DFT results

We ran rev-vdW-DF2 on CH3C(CH3)NH adsorbed on Al-terminated Al3Ta(110) and found that its minimum bond length from adsorbed-species nitrogen to surface aluminum is 1.98 Å, its internal C-C bond length of the adsorbate is 1.49 Å and its C–N bond length in the adsorbate is 1.30 Å. We ran rev-vdW-DF2 on iPr-amd adsorbed on Al/Ni-terminated NiAl(110) (iPr-amd: N,N'-diisopropylacetamidinate) and found that its minimum bond length from adsorbed-species nitrogen to surface aluminum is 1.97 Å, its maximum C-C bond length within the adsorbate is 1.53 Å and its maximum C–N bond distance in the adsorbate is 1.48 Å. We ran r²SCAN+rVV10 on BuNH2 adsorbed on amorphous Al2O3 with 7.2 OH per nm² (coverage 0.90 per nm², intact) (remark: one small patch, and a learned potential made the glass; the surface is metastable, as it has a lower form) and found that its min. d(N–Al), adsorbate N to surface Al is 2.06 Å, its maximum change in C–N bond length upon adsorption is 0.026 Å and its largest adsorption-induced change in C-C bond length is -0.010 Å.